| crystal | space group | method | photon energy at which the direct absorption coefficient reaches 1 μm⁻¹ [eV] | theoretical E_onset − Eg [eV] | photon energy at which the direct absorption coefficient reaches 10 μm⁻¹ [eV] | direct absorption coefficient at 589 nm [per μm] | ideal solar cell efficiency for a 0.5 μm thick absorber with direct absorption only [%] |
|---|---|---|---|---|---|---|---|
| Na2O4Te | No. 60 | r2SCAN shifted to the HSE06 gap | 4.50 | 0.60 | 5.07 | 0.00 | 0.0 |